Simulation summary

Compound, Symmetry, System, Method, Remark, Result
Ge, -, "Cu_{Ge} defect, at the measured lattice, charge -2, spin 1/2, about Cs symmetry, nucleus: Ge with 1 Cu at 2.35 Å and 3 Ge at 2.44 to 2.46 Å, with the most spin", DD-PBE0 on HSE06 geometries, probably depends on the cell's size; sensitive to the k-mesh, N↑ − N↓ in the atom's Voronoi cell 0.140 electrons
non-crystalline Ga2O3, -, "O atom (bonded to 3 Ga; 2.96 Å from the defect) at an O vacancy (charge +2; the missing O was bonded to 3 Ga; nearest metals Ga at 1.7 Å, Ga at 2.0 Å, Ga at 2.8 Å, Ga at 3.3 Å and Ga at 3.3 Å)", LAK on r2SCAN geometries, such values missed their lab check; a learned potential made the glass; includes a lasting rearrangement of the glass, ¹⁷O QCC (C_Q) 4.08 MHz
bare molybdenum (110) substrate, -, "band of the antisymmetric C-H stretch of CH3 bonded to In and Mo (one mode per cell) at the reacting site after the step InMe3 → InMe2* + Me*, in-plane cell area of 1.1 nm²", r2SCAN+rVV10, the product may have lower forms, "average length of the bonds undergoing the stretching vibration 1.093 Å; interatomic force constant along the bond axis, from the Cartesian Hessian 30.4 eV/Å²"
MoC, "P-6m2, #187", rhenium diffusing interstitially, r²SCAN, -, Bader charge on Re in the most stable configuration 0.85 e; μ(Re) in the lowest-energy state 0 Bohr magnetons; defect relaxation volume in the ground state 18.6 Å^3; minimum Re-C distance in the ground state 2.04 Å; minimum Re-Mo distance in the ground state 2.33 Å
bare Ru(0001) slab, -, "surface Ru atom (bonded to 9 Ru, and to 2 C of the adsorbate; 0.1 Å above the adsorbate-free surface's top heavy atom; one of 2 alike) beside intact adsorbed (benzene)(1,3-cyclohexadiene)ruthenium, adsorbed at a surface density of 0.99 × 10¹⁴ per cm²", r2SCAN on r2SCAN+rVV10 geometries, "partly dissociated, with a bond stretched by over 18%", "Bader effective charge of ruthenium in the ground state 0.07 e; net Bader charge of the core-ionized ruthenium atom, core-hole charge included -0.23 e"
oxidative addition reaction Pt(CH3)2(CO) + GeH4 → PtH(GeH3)(CH3)2(CO) in the gas phase, -, -, collision-limit rate theory on PBE0-D3(BJ)//ωB97X-D3(BJ), "the same calculation in ωB97M-V missed its lab check on rates; no saddle was found, and the real rate may be far lower; a species has a lower, rearranged form; may be far slower at low pressure; the bond is only partly broken in the product", upper bound on log10(k_∞/cm³ molecule⁻¹ s⁻¹) at 100 °C -9.5; upper bound on log10(k_∞/cm³ molecule⁻¹ s⁻¹) at 200 °C -9.5; upper bound on log10(k_∞/cm³ molecule⁻¹ s⁻¹) at 300 °C -9.4; upper bound on log10(k_∞/cm³ molecule⁻¹ s⁻¹) at 400 °C -9.4
Si2Cl6 adsorbed on a silicon-terminated NbSi2(10-12) slab precovered with 5.2 iodine atoms per nm², -, in-plane cell area 1.53 nm², RPBE//rev-vdW-DF2, the same calculation in rev-vdW-DF2 missed its lab check on clean surfaces, adsorption energy ΔE_ads (exothermic negative) 0.36 eV; change in E_ads with respect to the pristine surface (positive = less strongly bound) -0.08 eV
reactant complex of the gas-phase protolysis MoHCp2(OH) + H2O → MoCp2(OH)2 + H2, -, singlet spin state, ωB97X-D3(BJ), -, ΔS with respect to the free reactants at 298 K and 1 bar -125.0 J/(mol K); net charge of the first reactant fragment from Hirshfeld population analysis 0.11 e